Simulation summary

formula; symmetry; functional; result
delta-V2O5; C2/c; DFT-PBE; V-site bond length averaged over the 6 nearest neighbours 1.936 angstrom
K4SrSe2I2; P4/mmm; PET-OMat-S (machine-learned potential); bulk modulus K 11 GPa